Computed values

Task: estimate the r2SCAN result for ZnTeO4 (space group P2/c).
Answer: shear modulus G 67 GPa and tensile modulus 175 GPa

Task: estimate the r²SCAN+rVV10 result for Tl4Zr3Te8 (space group P4132).
Answer: shear modulus G 17 GPa and tensile modulus 42 GPa